Calculated properties

Q: What does LAK on r2SCAN geometries give for a Zn atom (bonded to 4 O; 3.91 Å from the defect) at interstitial H (charge -1; as a hydroxyl; nearest metals Ga at 2.4 Å, Ga at 2.5 Å, Zn at 2.8 Å, Ga at 2.9 Å and Ga at 3.1 Å) in InGaZnO₄ in the amorphous phase (remark: such values missed their lab check; a learned potential made the glass; metals trap two of the electrons, and in HSE06 such forms are almost never as stable as charge +1)?
A: The quadrupole coupling C_Q of ⁶⁷Zn is 23.5 MHz.